Computed values

At the RPBE on r2SCAN+rVV10 geometries level, single Ni atom on S-deficient freestanding monolayer GaS, one S atom removed from the top surface (remark: not checked against measurements; a trap on the path costs more to leave; from below, a trap on the path costs more to leave) shows an E_b(top→bottom) through the sheet, referenced to the landing site of 1.63 eV and a permeation barrier through the sheet from the lower side, relative to the adsorption site where the atom lands of 0.45 eV.
At the HISS level, H_i near the a-HfO2/a-InGaZnO4 interface (1.9 Å deep in the amorphous InGaZnO4 measured from interface #1, number of O bonds 1 for charge +1 e and 1 for charge -1 e) (remark: one site in one model; one charge is only metastable; the glass itself may hold the carrier; the H stays a proton, with its electrons on the stack's own atoms; its depth differs with its charge; the same calculation in HSE06 missed its lab check) shows an E_t − E_v (+1/-1), a-InGaZnO4 of 4.05 eV.
According to PBEsol on r2SCAN+rVV10 geometries, a capacitor at V = 0 (film: wurtzite Al0.67Sc0.33N (0001), both electrodes: TiN (111) with Ti termination) (8 cation planes thick, ordered alloy with zigzag chains of the rarer cation, rock-salt TiN strained to fit the film, abrupt single-domain model, with 1/3 N removed for each outermost cation at its top interface, polarized away from the top interface) (remark: not checked against measurements; the electrode is strained by up to 5.6%; a band edge may be pinned at the Fermi level) has a change in electron barrier height at the top interface relative to the stoichiometric interface of -0.29 eV.
At the r2SCAN+rVV10 level, a 5-atom Al cluster on α-cristobalite SiO2(101) with 4.9 F per nm² (lowest flat-lying form) (remark: the flat form isn't level) shows a shortest Al-Al internuclear distance in the cluster of 2.48 Å, a d_min(F_surf) of 3.23 Å, a μ_spin(cluster), Hirshfeld of 0.9 Bohr magnetons and an adhesion energy relative to the free cluster frozen in its supported geometry (positive = bound) of 0.40 eV.
According to r2SCAN, the F-43m phase of SiGe with Sb-for-Si substitution at 6.25% of the Si positions (doping level 1.5×10²¹ cm⁻³) (ordered alloy, neutral dopants in a periodic supercell, undoped r2SCAN lattice parameters) (remark: the same calculation in HSE06 missed its lab check) has a relative change in optical effective mass due to spin-orbit coupling for the undoped host with rigid bands at the same electron density of 0.0 %.
According to r2SCAN, the substitutional-interstitial W-B pair (W on the Cu site) in Cu [Fm-3m] (108-site supercell, pair separation 2.28 Å, 3 common host neighbors, B coordinated by 6 Cu) has a nearest B–Cu separation of 1.94 Å.
According to rev-vdW-DF2//r2SCAN+rVV10, AlCl3 adsorbed on an amorphous Al2O3 surface carrying 7.2 F per nm² (associative (non-dissociative) adsorption at 0.90 nm⁻²) (remark: not checked against measurements; one small patch, and a learned potential made the glass; the surface is metastable, as it has a lower form; a bond of the surface opens) has an adsorption energy relative to ½ Al2Cl6 of -1.11 eV.
At the B2GP-PLYP-D3(BJ)//ωB97X-D3(BJ) level, the gas-phase electron-impact dissociative ionization H2NCH2CH2NH2 + e⁻ → NH2⁺ + NH2CH2CH2 + 2e⁻ (parent molecule: ethylenediamine) (remark: this method's mean absolute error is over its lab check's limit) shows a thermochemical threshold E_th(0 K) of 14.64 eV.